Simulation summary

r2SCAN + SOC gives electrons as charge carriers in Ba2ZnB6O12 (space group P-1, #2) a Seebeck coefficient at 600 K and a carrier concentration of 1e+18 cm⁻³ of -528 μV K⁻¹, a Seebeck coefficient at 600 K and a carrier concentration of 1e+19 cm⁻³ of -331 μV K⁻¹, a Seebeck coefficient at 600 K and a carrier concentration of 1e+20 cm⁻³ of -149 μV K⁻¹ and a Seebeck coefficient at 600 K and a carrier concentration of 1e+21 cm⁻³ of -29 μV K⁻¹.
r2SCAN meta-GGA gives Gd6WO12 (space group R-3, #148) a magnetization M of 0.00 μ_B/atom.